Calculated properties

[transition-state theory on r2SCAN+rVV10] Si adatom on Ta(100) (remark: this method missed its lab check on barriers; the prefactor is assumed, and may be tenfold off): k_ex per path, adatom ↔ surface atom (T = 25 °C) = 2e-31 s⁻¹, k_ex per path, adatom ↔ surface atom (T = 100 °C) = 1.2e-22 s⁻¹, k_ex per path, adatom ↔ surface atom (T = 250 °C) = 1.1e-12 s⁻¹, k_ex per path, adatom ↔ surface atom (T = 400 °C) = 3.9e-07 s⁻¹
[transition-state theory on r2SCAN+rVV10] Nb adatom on Al(111) (remark: this method missed its lab check on barriers; functionals disagree on its spin; the prefactor is assumed, and may be tenfold off): k_ex per path, adatom ↔ surface atom (T = 25 °C) = 4.9 s⁻¹, k_ex per path, adatom ↔ surface atom (T = 100 °C) = 1100 s⁻¹, k_ex per path, adatom ↔ surface atom (T = 250 °C) = 530000 s⁻¹, k_ex per path, adatom ↔ surface atom (T = 400 °C) = 1.6e+07 s⁻¹
[transition-state theory on RPBE with r2SCAN+rVV10's prefactor] Pd adatom on Cu(100) (remark: the same calculation in r2SCAN+rVV10 missed its lab check on barriers; the prefactor is assumed, and may be tenfold off): k_ex per path, adatom ↔ surface atom (T = 25 °C) = 0.026 s⁻¹, k_ex per path, adatom ↔ surface atom (T = 100 °C) = 17 s⁻¹, k_ex per path, adatom ↔ surface atom (T = 250 °C) = 29000 s⁻¹, k_ex per path, adatom ↔ surface atom (T = 400 °C) = 1.8e+06 s⁻¹
[transition-state theory on RPBE with r2SCAN+rVV10's prefactor] Pt adatom on Ag(100) (remark: the same calculation in r2SCAN+rVV10 missed its lab check on barriers; the prefactor is assumed, and may be tenfold off): k_ex per path, adatom ↔ surface atom (T = 25 °C) = 2.3e+06 s⁻¹, k_ex per path, adatom ↔ surface atom (T = 100 °C) = 3.7e+07 s⁻¹, k_ex per path, adatom ↔ surface atom (T = 250 °C) = 8.9e+08 s⁻¹, k_ex per path, adatom ↔ surface atom (T = 400 °C) = 5.2e+09 s⁻¹
[transition-state theory on r2SCAN+rVV10] a single Cr adatom on Rh(100) (remark: this method missed its lab check on barriers; the program warned about an electronic state; functionals disagree on its spin; the prefactor is assumed, and may be tenfold off): k_ex per path, adatom ↔ surface atom (T = 25 °C) = 8.8e-11 s⁻¹, k_ex per path, adatom ↔ surface atom (T = 100 °C) = 3.1e-06 s⁻¹, k_ex per path, adatom ↔ surface atom (T = 250 °C) = 0.47 s⁻¹, k_ex per path, adatom ↔ surface atom (T = 400 °C) = 350 s⁻¹
[transition-state theory on PBEsol] single Co atom adsorbed on the Ti(0001) surface at a biaxial tensile strain of 1.5% (remark: not checked against measurements; the adatom is metastable, as it's lower once it enters or rearranges the surface; functionals disagree on its spin; the prefactor is assumed, and may be tenfold off): k_ex per path, adatom ↔ surface atom (T = 25 °C) = 0.031 s⁻¹, k_ex per path, adatom ↔ surface atom (T = 100 °C) = 20 s⁻¹, k_ex per path, adatom ↔ surface atom (T = 250 °C) = 33000 s⁻¹, k_ex per path, adatom ↔ surface atom (T = 400 °C) = 2e+06 s⁻¹
[transition-state theory on RPBE] Re adatom on Fe(100) (remark: the same calculation in r2SCAN+rVV10 missed its lab check on barriers; the prefactor is assumed, and may be tenfold off): k_ex per path, adatom ↔ surface atom (T = 25 °C) = 6.6e+06 s⁻¹, k_ex per path, adatom ↔ surface atom (T = 100 °C) = 8e+07 s⁻¹, k_ex per path, adatom ↔ surface atom (T = 250 °C) = 1.4e+09 s⁻¹, k_ex per path, adatom ↔ surface atom (T = 400 °C) = 6.7e+09 s⁻¹
[transition-state theory on PBEsol with r2SCAN+rVV10's prefactor] Re adatom on Ir(100) (remark: the same calculation in r2SCAN+rVV10 missed its lab check on barriers; the prefactor is assumed, and may be tenfold off): k_ex per path, adatom ↔ surface atom (T = 25 °C) = 0.0095 s⁻¹, k_ex per path, adatom ↔ surface atom (T = 100 °C) = 7.7 s⁻¹, k_ex per path, adatom ↔ surface atom (T = 250 °C) = 16000 s⁻¹, k_ex per path, adatom ↔ surface atom (T = 400 °C) = 1.1e+06 s⁻¹
[transition-state theory on r2SCAN+rVV10] Y adatom on Pt(100) (remark: this method missed its lab check on barriers; the prefactor is assumed, and may be tenfold off): k_ex per path, adatom ↔ surface atom (T = 25 °C) = 0.0033 s⁻¹, k_ex per path, adatom ↔ surface atom (T = 100 °C) = 3.2 s⁻¹, k_ex per path, adatom ↔ surface atom (T = 250 °C) = 8200 s⁻¹, k_ex per path, adatom ↔ surface atom (T = 400 °C) = 640000 s⁻¹
[transition-state theory on PBEsol] a single Co adatom on Ru(0001) with Ge in a quarter of its top layer (remark: not checked against measurements; the added element's arrangement is assumed; the prefactor is assumed, and may be tenfold off): k_ex per path, adatom ↔ surface atom (T = 25 °C) = 27 s⁻¹, k_ex per path, adatom ↔ surface atom (T = 100 °C) = 4600 s⁻¹, k_ex per path, adatom ↔ surface atom (T = 250 °C) = 1.6e+06 s⁻¹, k_ex per path, adatom ↔ surface atom (T = 400 °C) = 4.1e+07 s⁻¹